Simulation summary

Ta_Cu substitutional defect at the Σ5(210)[001] STGB in fcc Cu, boundary decorated with one Ta atom per 0.14 nm², elongated along its normal at 0 K with the cross-section held fixed, bicrystal cell of 30 sites, smallest width 3.6 Å, interboundary distance 12 Å by GGA-PBEsol (remark: not checked against measurements; usually a few % past an instability) → ideal tensile strength (the highest normal stress) 23.0 GPa